Simulation summary

ZrNiAl-type AlPdY, -3% equibiaxial strain in (11-20)
functional: r2SCAN
density of states within about 0.2 eV of the Fermi level: 0.657 states/eV per atom

MoIrO5 [Amm2], +4.5% equibiaxial strain in (001)
functional: r2SCAN
density of states within about 0.2 eV of the Fermi level: 0.326 states/eV per atom

KCo2SbAs [I4mm], -1.5% uniaxial strain along [001]
functional: PBE+rVV10L
density of states within about 0.2 eV of the Fermi level: 0.447 states/eV per atom

VSiC2 [P63mc], in the ZrSiC2 lattice
functional: r2SCAN
density of states within about 0.2 eV of the Fermi level: 0.608 states/eV per atom

Pt4YLaSi4 [Cmmm], +0.5% strain applied along the [100] axis
functional: optB88-vdW
density of states within about 0.2 eV of the Fermi level: 0.360 states/eV per atom

Co2PdFe [P4/mmm]
functional: LDA (VWN)
density of states within about 0.2 eV of the Fermi level: 0.933 states/eV per atom
spin polarisation near the Fermi level: -65.13 %
largest spin moment on one atom: 2.724 μB

Zr3TiSi4 [Pm], -3% uniaxial strain along [010]
functional: optB86b-vdW
density of states within about 0.2 eV of the Fermi level: 0.309 states/eV per atom

TaW [Pm-3m]
functional: PBE
density of states within about 0.2 eV of the Fermi level: 0.731 states/eV per atom
mean Fermi velocity: 6.771 10⁵ m/s
energy relative to the Amm2 structure: -27.12 meV/atom

NbRuRhCo [Pmmm], +4.5% biaxial strain in the (001) plane, other dimensions held
functional: PBEsol
density of states within about 0.2 eV of the Fermi level: 1.030 states/eV per atom
mean Fermi velocity: 3.555 10⁵ m/s
energy relative to the unstrained cell: 92.84 meV/atom
mean in-plane stress, positive in tension: 22.55 GPa

Pt4GeSi3 [Pm]
functional: LDA
density of states within about 0.2 eV of the Fermi level: 0.230 states/eV per atom

Ta2Nb2CN3 [P4/mmm], at 4 GPa
functional: PBE
density of states within about 0.2 eV of the Fermi level: 0.471 states/eV per atom

GdLaPd4 [F-43m], -1% biaxial strain in the (001) plane
functional: PBEsol
remark: doubtful
density of states within about 0.2 eV of the Fermi level: 0.450 states/eV per atom
spin polarisation near the Fermi level: -28.03 %

corundum vanadium sesquioxide, +2.4% strain applied along the [0001] axis
functional: PBE
remark: doubtful
density of states within about 0.2 eV of the Fermi level: 0.261 states/eV per atom
spin polarisation near the Fermi level: 6.02 %

InSbSe3 [R3m], under 8 GPa
functional: TPSS
density of states within about 0.2 eV of the Fermi level: 0.352 states/eV per atom

NiPtRu2 [P2/m]
functional: r2SCAN
density of states within about 0.2 eV of the Fermi level: 1.464 states/eV per atom
mean Fermi velocity: 3.146 10⁵ m/s

rock-salt silver fluoride
functional: TPSS
remark: doubtful
density of states within about 0.2 eV of the Fermi level: 0.191 states/eV per atom

Ge, sheet
functional: RPBE
density of states within about 0.2 eV of the Fermi level: 0.160 states/eV per atom

SnZnO2 [P-6m2]
functional: PBE
density of states within about 0.2 eV of the Fermi level: 0.193 states/eV per atom
mean Fermi velocity: 5.157 10⁵ m/s

TiTa3NbC5 [R3m], -3% uniaxial strain along [0001], other dimensions held
functional: RPBE
density of states within about 0.2 eV of the Fermi level: 0.274 states/eV per atom

Ti4C3N [R-3m], -2.25% biaxial strain in the (0001) plane, other dimensions held
functional: WC
density of states within about 0.2 eV of the Fermi level: 0.217 states/eV per atom

Sn2NiCu4Ag [Amm2], (100) biaxial strain, ε∥ = +1%, ε⊥ = 0
functional: PBEsol
density of states within about 0.2 eV of the Fermi level: 0.393 states/eV per atom
mean in-plane stress, positive in tension: 2.528 GPa

NbZrSi2 [Pmmm], under 10 GPa
functional: PBEsol
density of states within about 0.2 eV of the Fermi level: 0.536 states/eV per atom

fluorite-type cobalt disilicide
functional: PW91
density of states within about 0.2 eV of the Fermi level: 0.358 states/eV per atom
mean Fermi velocity: 7.266 10⁵ m/s
shear modulus (Hill average): 65.24 GPa
Young's modulus (Hill average): 173.4 GPa
elastic constant C11: 230.3 GPa
elastic constant C12: 138.6 GPa
experiment: Young's modulus = 160 GPa, C11 = 225 GPa (single crystal, 298 K, ultrasonic), C12 = 138 GPa (single crystal, 298 K, ultrasonic)

Ru2Co2Zn2SiGe [P-4m2], +6.75% shear strain between [100] and [001]
functional: LDA
remark: doubtful
density of states within about 0.2 eV of the Fermi level: 0.400 states/eV per atom